According to DFT (r2SCAN), hexagonal La$_2$O$_3$ (space group #164) (remark: doubtful) has a harmonic mean of the directional hole effective masses of 1.563 m_0.
At the PET-OMAD-S (machine-learned potential) level, HgMgPtSi (space group #186) shows a V/N of 17.5 Å^3/atom.